At the GGA-PBEsol level, CoP₄ (Immm, no. 71) (at 6 GPa) shows a DOS near E_F (about ±0.2 eV) of 0.501 states/eV per atom.

At the GGA-PBE level, CoZnSi₂As₂ (R3m, no. 160) shows a DOS near E_F (about ±0.2 eV) of 0.489 states/eV per atom.

According to r²SCAN, Pd₂Au₃Ag (C2/m, no. 12) (-0.5% biaxial strain in the (001) plane) has a DOS near E_F (about ±0.2 eV) of 0.313 states/eV per atom, a ΔE vs. the undeformed cell of 0.524 meV atom⁻¹ and an avg. in-plane stress (+ = tension) of -1.128 GPa.

According to optB88-vdW, Pb₃C₂Ge (Imm2, no. 44) has a DOS near E_F (about ±0.2 eV) of 0.169 states/eV per atom.

According to GGA-PBE, NbV (Cmmm, no. 65) (-2.4% biaxial strain in the (010) plane) has a DOS near E_F (about ±0.2 eV) of 1.474 states/eV per atom, an average band velocity magnitude at E_F of 4.265 10⁵ m/s, a ΔE vs. the undeformed cell of 13.23 meV atom⁻¹ and an avg. in-plane stress (+ = tension) of -5.961 GPa.

According to r2SCAN+D3(BJ), WReS₂Se₂ (P-6m2, no. 187) has a DOS near E_F (about ±0.2 eV) of 0.374 states/eV per atom.

According to r²SCAN, TiVCN (R3m, no. 160) has a DOS near E_F (about ±0.2 eV) of 0.414 states/eV per atom and an average band velocity magnitude at E_F of 4.327 10⁵ m/s.

At the LDA level, BiSe (P2₁/c, no. 14) shows a DOS near E_F (about ±0.2 eV) of 0.379 states/eV per atom.